Simulation summary

At the DFT (PBEsol) level, rutile TiO₂ (remark: without LO-TO splitting) shows an ω_max(Γ) of 794 1/cm. Experimentally, it has a highest zone-centre phonon of 826 cm⁻¹ (rutile, single crystal, B2g mode).

According to DFT-LDA, hexagonal ordered Ta₀.₅Nb₀.₅C (No. 187) (ε_[11-20] = +1%, uniaxial) has an electronic DOS in a window of about ±0.2 eV centered on the Fermi energy of 0.450 states/eV per atom and an average Fermi velocity of 5.898 10⁵ m/s.